Calculated properties

Within BEEF-vdW, gallium-site cadmium (Cd_Ga) in Mn-Au-Ga compound MnAu₂Ga (Fm-3m) (1/8 substitution) is found to have an electronic DOS in a window of about ±0.4 eV centered on the Fermi energy of 0.432 states/eV per atom, a spin polarization near the Fermi level of -24.32 %, a total magnetic moment per cell of 33.74 Bohr magnetons and a largest local magnetic moment (spin contribution) of 4.032 Bohr magnetons.
the Ca-Ni-Cu compound CaNi₃Cu₂ (P6/mmm) was studied in OFR2, where its electronic DOS in a window of about ±0.4 eV centered on the Fermi energy equals 0.969 states/eV per atom.
Within DFT-r2SCAN, Mo substituting for Zr in Sc3ZrSn2N2 (P3m1) (1 in 4) is found to have an electronic DOS in a window of about ±0.4 eV centered on the Fermi energy of 0.382 states/eV per atom.
Magnesium-site cadmium (Cd_Mg) (next to 2 Ag, 9 Mg and 3 Rh) in Mg-Rh-Ag compound Mg₃RhAg (C2/c) (1/18 substitution) was studied in DFT-r2SCAN, where its electronic DOS in a window of about ±0.4 eV centered on the Fermi energy equals 0.368 states/eV per atom.
the Sc-Ir-Pt compound Sc₆Ir₅Pt (Cmmm) was studied in BEEF-vdW, where its electronic DOS in a window of about ±0.4 eV centered on the Fermi energy equals 0.392 states/eV per atom.
A neutral Ni-on-Fe antisite (next to 4 Co and 4 Ni) in Fe4Co3Ni (Pmmm) (32-atom cell) was studied in DFT-r2SCAN, where its electronic DOS in a window of about ±0.4 eV centered on the Fermi energy equals 0.594 states/eV per atom, its spin polarization near the Fermi level equals -53.92 %, its total magnetic moment per cell equals 71.07 Bohr magnetons and its largest local magnetic moment (spin contribution) equals 3.148 Bohr magnetons.
Within DFT-r2SCAN, TiMnSb (titanium manganese antimonide) (Pnma) (remark: doubtful) is found to have an electronic DOS in a window of about ±0.4 eV centered on the Fermi energy of 0.473 states/eV per atom, a spin polarization near the Fermi level of -47.52 % and a largest local magnetic moment (spin contribution) of 3.526 Bohr magnetons.
A neutral hafnium vacancy (V_Hf) in Hf-Cu-Ga compound Hf₄CuGa (P4/mcc) (24 atoms per supercell) was studied in rev-vdW-DF2, where its electronic DOS in a window of about ±0.4 eV centered on the Fermi energy equals 0.982 states/eV per atom.
Within DFT-PBEsol, Pt substituting for Cu in B2 PdCu (Pm-3m) (6.25% Pt) is found to have an electronic DOS in a window of about ±0.4 eV centered on the Fermi energy of 1.004 states/eV per atom.
Within DFT-HSE06, a neutral scandium-on-rhodium antisite (Sc_Rh) in Sc-Rh-Ga compound Sc₃RhGa₂ (P4/mmm) (24 atoms per supercell) is found to have an electronic DOS in a window of about ±0.4 eV centered on the Fermi energy of 0.433 states/eV per atom.
Nb substituting for W in ZrW4O12 (I4/mmm) (1 in 8) was studied in DFT-r2SCAN, where its electronic DOS in a window of about ±0.4 eV centered on the Fermi energy equals 0.255 states/eV per atom.
A neutral Al-on-Sb antisite (next to 1 Al and 3 In) in InAl5P4Sb2 (P3m1) (48-atom cell) was studied in HISS, where its electronic DOS in a window of about ±0.4 eV centered on the Fermi energy equals 0.038 states/eV per atom.